First-principles data

crystal & symmetry & theory & result & observed \\
\hline
Y3CBi & Cmmm & rev-vdW-DF2 & density 6.77 g/cm³; energy above competing phases -14 meV/atom; states at Fermi level 0.52 per eV per atom & - \\
CaO3 & Aea2 & r2SCAN & density 3.03 g/cm³; energy above competing phases 89 meV/atom; cohesive energy 4.19 eV/atom & - \\
MgZn3Se4 & I-42m & r²SCAN+rVV10 & density 4.78 g/cm³; energy above competing phases 17 meV/atom; cohesive energy 3.18 eV/atom & - \\
YAuIn2 & I4/mmm & r2SCAN & density 9.31 g/cm³; energy above competing phases 34 meV/atom; cohesive energy 3.73 eV/atom; states at Fermi level 0.33 per eV per atom & - \\
Ba2W3O10 & C2/m & r²SCANh & density 8.12 g/cm³; energy above competing phases 57 meV/atom & - \\
HfMn2 & P63/mmc & r2SCAN & density 10.08 g/cm³; energy above competing phases -76 meV/atom; cohesive energy 4.46 eV/atom; states at Fermi level 0.49 per eV per atom & - \\
Sc3HfO4 & Cmmm & r2SCAN & density 7.04 g/cm³; energy above competing phases 345 meV/atom; cohesive energy 6.60 eV/atom; states at Fermi level 0.39 per eV per atom & - \\
Pr9Ga4 & I4/m & r2SCAN & density 6.62 g/cm³; energy above competing phases 5 meV/atom; states at Fermi level 0.82 per eV per atom & - \\
Mg2FeO4 & Cmmm & r²SCAN+U & density 3.92 g/cm³; energy above competing phases 65 meV/atom & - \\
Sc3ZnGa3 & Cmcm & r2SCAN & density 5.14 g/cm³; energy above competing phases 85 meV/atom; cohesive energy 3.72 eV/atom; states at Fermi level 0.69 per eV per atom & - \\
Lu5Pb3 & P63/mcm & r2SCAN & density 11.49 g/cm³; energy above competing phases -73 meV/atom; cohesive energy 4.35 eV/atom; states at Fermi level 0.49 per eV per atom & - \\
TiV5C4 & C2/m & r2SCAN & density 5.55 g/cm³; energy above competing phases 80 meV/atom; cohesive energy 6.45 eV/atom; states at Fermi level 0.52 per eV per atom & - \\
Ag3BiMg2O6 & R-3c & r2SCAN & density 6.92 g/cm³; energy above competing phases -58 meV/atom; cohesive energy 4.01 eV/atom & - \\
YTh3 & Pm-3m & r2SCAN & density 10.08 g/cm³; energy above competing phases 62 meV/atom; cohesive energy 5.42 eV/atom; states at Fermi level 1.36 per eV per atom & - \\
MgIr3 & Imm2 & r2SCAN & density 17.34 g/cm³; energy above competing phases -24 meV/atom; cohesive energy 6.05 eV/atom; states at Fermi level 0.43 per eV per atom & - \\
MgFeGe & P4/nmm & r²SCAN+rVV10 & density 5.35 g/cm³; energy above competing phases 45 meV/atom; cohesive energy 3.78 eV/atom; states at Fermi level 0.41 per eV per atom & - \\
TiV3N4 & Pm-3m & r2SCAN & density 5.84 g/cm³; energy above competing phases 70 meV/atom; cohesive energy 6.16 eV/atom; states at Fermi level 0.49 per eV per atom & - \\
defect chalcopyrite ZnGa2Se4 & I-4 & r2SCAN & density 5.10 g/cm³; energy above competing phases -27 meV/atom; cohesive energy 3.23 eV/atom & density = 5.21 g/cm³ (defect chalcopyrite, structure uncertain) \\
MgGa2GeN4 & I-42m & r²SCAN+rVV10 & density 5.30 g/cm³; energy above competing phases 24 meV/atom; cohesive energy 4.62 eV/atom & - \\
CaFeO2 & R-3m & r²SCAN+U & density 4.52 g/cm³; energy above competing phases 49 meV/atom & - \\
TmBi2O4Cl & P4/mmm & optB86b-vdW & density 8.69 g/cm³; energy above competing phases -59 meV/atom & - \\
Mn6Co5Ge & P3m1 & r2SCAN & density 8.04 g/cm³; energy above competing phases 56 meV/atom; cohesive energy 4.09 eV/atom; states at Fermi level 0.43 per eV per atom & - \\
Ag2GeS3 & P21/c & r2SCAN & density 4.79 g/cm³; energy above competing phases 11 meV/atom; cohesive energy 3.37 eV/atom & Ag2GeS3 (orthorhombic, Cmc21): density = 4.828 g/cm³ (calculated from lattice parameters, X-ray) \\
SmV2O6(IO3) & Pbcm & r2SCAN & density 4.84 g/cm³; energy above competing phases 6 meV/atom & - \\